1. GaAlAs2 (P1), P1 order: PBEsol (remark: doubtful: it relaxed to a cell whose proportions differ from the given one's by over 8%) E − E(Cm ordering) 0.012 meV/atom
2. Ge2BiSbTe5 (P1), P1 order with 56% unlike pairs: r2SCAN (remark: doubtful: it includes the strain energy of another functional's geometry) E − E(Cm ordering) -5.411 meV/atom
3. W2Se3S (Pm): rev-vdW-DF2 E − E(Cm ordering) 1.570 meV/atom
4. SnGeSi6 (P1), P1 order with 67% unlike pairs: revTPSS (remark: doubtful: it includes the strain energy of another functional's geometry) E − E(Cm ordering) -0.955 meV/atom